DFT results

Co3Fe3Mn2Hf4 (P-1, No. 2) by MACE-MPA-0 (machine-learned potential) -> shear modulus (Hill average) 66.26 GPa, Young's modulus (Hill average) 174.9 GPa, highest zone-centre vibration of the computed cell 296.7 cm⁻¹, energy of mixing from Hf2MnCo3 and Hf2MnFe3 in the R-3m structure 6.510 meV/atom, Poisson's ratio (Hill average) 0.320, longitudinal speed of sound in a polycrystal 4.664 km/s
TiZr2S2Se4 (P3m1, No. 156), Ta dopant on a Zr site (next to 6 Se), 1 in 8 by r2SCAN+D3(BJ) -> lattice constant a 3.641 Å, lattice constant c 18.04 Å, mean distance from the doped site to its 6 nearest neighbours 2.595 Å, change in volume per atom -1.630 %
Hf5N4 (R-3m) by PET-OMAD-S (machine-learned potential) -> volume 12.6 Å³ per atom
WOF3 (Cmcm, No. 63), 2D sheet, 2 layers by HSE06 -> calculated band gap 0.00 eV
HfTiZnGa (I-4m2), neutral Ti-on-Ga antisite, 32-atom cell, from the pure elements by r2SCAN+D3(BJ)+SOC -> formation energy 1.65 eV
SrCaTe4 (P4/nbm) by MS0 -> volume 33.6 Å³ per atom
Yb2CN2O2 (P-3m1, No. 164), B dopant on a C site, 1 in 4 by r2SCAN (remark: doubtful: the run may have ended in a false, metastable or unconverged electronic or spin state) -> substitution energy 0.61 eV
BiFeBa2O6(110) surface (Fm-3m, No. 225), 5.8 Å film by PBEsol (remark: not the ground state) -> calculated band gap 0.86 eV
SnZnO3 (R3m, No. 160), 2D sheet, 3 layers by optPBE-vdW -> cleavage energy 0.46 J/m²
AgSeO3, neutral Se-on-Ag antisite in a sheet, 20-atom cell by PBEsol -> work function 5.57 eV
fluorite-type PtAl2 (Fm-3m), Mg substituting for Al, 1 in 16 by r2SCAN+rVV10 -> density of states within about 0.4 eV of the Fermi level 0.368 states/eV per atom
GeSi3 (P-4m2) by r2SCAN -> calculated widest gap near the Fermi level 0.677 eV, calculated gap between filled and empty levels 0.677 eV
AuNb4(001) surface (C2/m, No. 12), 16.2 Å film by r2SCAN -> work function 3.63 eV
NbTlOBr4 (C2, No. 5), 2D sheet, 1 layer by optB88-vdW -> hole mass (harmonic mean over directions) 0.621 m_e
K2VFCl4 (P4/mmm), neutral F vacancy, 32-atom cell, from the pure elements by r2SCAN -> formation energy 4.84 eV
W3NbS3Se5 (Pm, No. 6) by r2SCAN+SOC -> density of states within about 0.4 eV of the Fermi level 0.240 states/eV per atom